Q: What does transition-state theory on r²SCAN+rVV10 give for a single Sb adatom at a close-packed step of Cu(100) (remark: this method missed its lab check on barriers; the prefactor is assumed, and may be tenfold off)?
A: The step-edge exchange rate per path for adatom descent at 25 °C is 170 s⁻¹, the step-edge exchange rate per path for adatom descent at 100 °C is 19000 s⁻¹, the step-edge exchange rate per path for adatom descent at 250 °C is 4e+06 s⁻¹ and the step-edge exchange rate per path for adatom descent at 400 °C is 7.9e+07 s⁻¹.

Q: What does transition-state theory on RPBE with PBEsol's prefactor give for a single Mn adatom at a close-packed step of Ta(110) (remark: the same calculation in r2SCAN+rVV10 missed its lab check on barriers; functionals disagree on its spin; the prefactor is assumed, and may be tenfold off)?
A: The step-edge exchange rate per path for adatom descent at 25 °C is 4.8 s⁻¹, the step-edge exchange rate per path for adatom descent at 100 °C is 1100 s⁻¹, the step-edge exchange rate per path for adatom descent at 250 °C is 520000 s⁻¹ and the step-edge exchange rate per path for adatom descent at 400 °C is 1.6e+07 s⁻¹.

Q: What does transition-state theory on RPBE with PBEsol's prefactor give for a single nickel adatom at an A-type step, with its square microfacet, on Ru(0001) (remark: the same calculation in r2SCAN+rVV10 missed its lab check on barriers; the prefactor is assumed, and may be tenfold off)?
A: The step-edge exchange rate per path for adatom descent at 25 °C is 0.028 s⁻¹, the step-edge exchange rate per path for adatom descent at 100 °C is 19 s⁻¹, the step-edge exchange rate per path for adatom descent at 250 °C is 32000 s⁻¹ and the step-edge exchange rate per path for adatom descent at 400 °C is 2e+06 s⁻¹.

Task: estimate the transition-state theory on RPBE with r²SCAN+rVV10's prefactor result for a single nickel adatom at an A-type step, with its square microfacet, on Re(0001) (remark: the same calculation in r2SCAN+rVV10 missed its lab check on barriers; the prefactor is assumed, and may be tenfold off).
Answer: step-edge exchange rate per path for adatom descent at 25 °C 0.29 s⁻¹, step-edge exchange rate per path for adatom descent at 100 °C 130 s⁻¹, step-edge exchange rate per path for adatom descent at 250 °C 130000 s⁻¹ and step-edge exchange rate per path for adatom descent at 400 °C 6e+06 s⁻¹